[r2SCAN+rVV10] triclinic C₁₆H₁₂N₂O₂ in P-1: effective electron mass at 14° to the [01−1] direction = 1.3 m₀, electron effective mass at 8° from the normal to the bc plane = 3.1 m₀, effective electron mass at 8° to the [011] direction = 7.0 m₀
[r2SCAN+U] tetragonal MgFeVO₄ in P4₁: electron eff. mass (ab plane) = 3.8 m₀, electron effective mass m_e* along the c direction = 2.9 m₀
[DFT-r2SCAN] monoclinic Y₄N₂Te₂S in C2/m: electron effective mass along b = 0.35 m₀, electron effective mass along a direction 19° from [100] = 1.4 m₀, electron effective mass along a direction 19° from the reciprocal axis c* = 3.6 m₀
[r2SCAN+rVV10] monoclinic NpICl₃ in P2₁/m: electron effective mass along b = 5.2 m₀
[r2SCAN+rVV10] rhombohedral SrCeP₂ in R-3m: electron eff. mass (ab plane) = 33 m₀, electron effective mass m_e* along the c direction = 18 m₀
[DFT-r2SCAN] trigonal Ra₃Y₂MoO₉ in P-3m1: electron eff. mass (ab plane) = 1.1 m₀, electron effective mass m_e* along the c direction = 2.2 m₀
[DFT-r2SCAN] monoclinic RbClF₄ in C2/c: electron effective mass along a direction 3° from [100] = 4.0 m₀, electron effective mass along b = 22 m₀, electron effective mass along a direction 3° from the reciprocal axis c* = 48 m₀
[r2SCAN+U] Sr3Co2RhO9 in C2: electron effective mass along b = 0.47 m₀, effective electron mass in the a direction = 15 m₀
[DFT-r2SCAN] trigonal YSiBO₅ in P3₁21: electron eff. mass (ab plane) = 3.2 m₀, electron effective mass m_e* along the c direction = 2.1 m₀
[DFT-r2SCAN] tetragonal ordered In₀.₅Al₀.₅F₂ in P4/mmm: electron eff. mass (ab plane) = 0.40 m₀, electron effective mass m_e* along the c direction = 2.4 m₀
[r2SCAN+rVV10] monoclinic C₁₃H₁₃N₃O₂ in P2₁: electron effective mass along a direction 8° from the reciprocal axis c* = 2.0 m₀, electron effective mass along b = 2.6 m₀, electron effective mass along a direction 8° from [100] = 8.4 m₀
[r2SCAN+rVV10] monoclinic C₁₄H₂₀O₂ in P2₁/c: electron effective mass along b = 11 m₀, electron effective mass at 21° from the normal to the bc plane = 13 m₀, conduction-band effective mass along the [10−1] axis = 19 m₀
[DFT-r2SCAN] K2VO2F3 in Pnma: electron effective mass along b = 8.8 m₀, effective electron mass in the a direction = 9.8 m₀
[r2SCAN+rVV10] orthorhombic C₄H₄Mo₂N₂O₆ in Pbca: effective electron mass in the a direction = 0.26 m₀, electron effective mass m_e* along the c direction = 0.45 m₀
[r2SCAN+rVV10] trigonal RbPbSbBr₆ in P312: electron eff. mass (ab plane) = 0.63 m₀, electron effective mass m_e* along the c direction = 1.2 m₀
[r2SCAN+rVV10] trigonal In₂HfF₆ in P-3m1: electron eff. mass (ab plane) = 0.50 m₀, electron effective mass m_e* along the c direction = 1.4 m₀
[r2SCAN+rVV10] triclinic C₁₂H₈O₁₀P₂W₂ in P-1: effective electron mass at 2° to the [10−1] direction = 2.0 m₀, electron effective mass at 6° from the normal to the ac plane = 3.8 m₀, electron effective mass along a direction 23° from [100] = 8.3 m₀
[DFT-r2SCAN] rhombohedral AgIrF₆ in R-3: electron eff. mass (ab plane) = 11 m₀, electron effective mass m_e* along the c direction = 9.7 m₀
[r2SCAN+rVV10] monoclinic Ba₂LaUS₆ in P2₁/c: electron effective mass at 20° from the normal to the bc plane = 4.7 m₀, electron effective mass along b = 6.0 m₀
[r2SCAN+U] monoclinic MnOF in C2/m: electron effective mass along b = 0.70 m₀, effective mass of electrons along the ab-plane normal = 2.4 m₀, effective electron mass in the a direction = 22 m₀
[r2SCAN+rVV10] monoclinic C₂₄H₁₄O in P2₁: effective electron mass at 10° to the [10−1] direction = 2.9 m₀, electron effective mass along b = 10 m₀, effective electron mass at 22° to the [101] direction = 30 m₀
[r2SCAN+rVV10] triclinic C₁₀H₉AgF₃N₃O₃S in P-1: effective electron mass at 12° to the [110] direction = 2.5 m₀, effective electron mass at 15° to the [1−10] direction = 3.7 m₀
[r2SCAN+rVV10] triclinic BaAs₂Te₂Se₆ in P-1: effective electron mass at 8° to the [01−1] direction = 0.31 m₀, effective electron mass at 21° to the [011] direction = 1.1 m₀, electron effective mass at 10° from the normal to the bc plane = 4.1 m₀
[DFT-r2SCAN] monoclinic Ba₃ScNp₂O₉ in Cm: electron effective mass along b = 11 m₀, electron effective mass along a direction 4° from the reciprocal axis c* = 18 m₀, electron effective mass along a direction 4° from [100] = 40 m₀
[r2SCAN+U] monoclinic Ni₃Pa₂O₈ in C2/m: electron effective mass along b = 6.4 m₀, electron effective mass at 16° from the normal to the bc plane = 7.4 m₀, m_e* at 16° from c = 31 m₀
[DFT-r2SCAN] trigonal Ba₃SnNb₂O₉ in P-3m1: electron eff. mass (ab plane) = 2.4 m₀, electron effective mass m_e* along the c direction = 2.6 m₀
[r2SCAN+rVV10] triclinic YPSe₃S in P-1: electron effective mass at 18° from the b axis = 0.50 m₀, electron effective mass at 24° from the normal to the bc plane = 0.72 m₀, electron effective mass along a direction 16° from the reciprocal axis c* = 5.8 m₀
[DFT-r2SCAN] rhombohedral BiZnIn₂O₆ in R3: electron eff. mass (ab plane) = 1.9 m₀, electron effective mass m_e* along the c direction = 0.93 m₀
[r2SCAN+rVV10] monoclinic Rb₃Ba₂UTe₆ in C2/m: electron effective mass along a direction 2° from [100] = 2.3 m₀, electron effective mass along b = 8.3 m₀, electron effective mass along a direction 2° from the reciprocal axis c* = 18 m₀
[r2SCAN+rVV10] C12H8Eu2N4O14 in C2/c: electron effective mass m_e* along the c direction = 13 m₀
[r2SCAN+U+rVV10] monoclinic CoHfCl₆ in C2/c: electron effective mass along b = 6.5 m₀, effective electron mass in the a direction = 19 m₀
[r2SCAN+rVV10] monoclinic KMgInCl₄ in P2₁/m: m_e* at 5° from c = 0.90 m₀, electron effective mass along b = 0.92 m₀, electron effective mass at 5° from the normal to the bc plane = 1.1 m₀